At the CAM-B3LYP level, RbNa2P (rubidium sodium phosphide) (space group R-3m) (cell parameters taken from RbNa2As) shows a computed Eg^dir of 3.046 eV.

At the DFT-PBEsol level, Ba2NiAgN (barium nickel silver nitride) (space group P4/mmm) shows a K0 of 60 GPa.

At the DFT-PBEsol level, ordered TaW0.5Mo0.5N2 (space group Pmm2) shows a mean density of states in a window of roughly ±0.2 eV centred on EF of 0.384 states/eV per atom, a GH of 190.2 GPa, a Young's modulus E in the Hill approximation of 488.1 GPa, a Hill-averaged Poisson ratio of 0.283, a speed of sound (longitudinal, polycrystalline) of 6.688 km/s and a polycrystalline transverse sound velocity of 3.678 km/s.

At the DFT-PBEsol level, ScZr3N4 (scandium zirconium nitride) (space group Cmmm) shows a K0 of 256 GPa.

At the hybrid DFT (HSE06) level, Cs2TeF4Br2 (space group I4/mmm) (remark: doubtful) shows an effective mass of electrons of 0.78 m₀.

At the LDA+SOC level, MgHgSe2 (space group Pmn21) shows an atomic volume of 26.4 Å3/atom.

According to MS0, Sc2Ru4ZnGa (space group P4/mmm) (remark: doubtful: it includes the strain energy of another functional's geometry) has a ΔHf of -0.28 eV atom⁻¹.

According to hybrid DFT (HSE06), GaAl2P2As (space group I-4m2) (uniaxial strain ∥ [110]: +3%) has a computed VBM–CBM gap of 2.09 eV.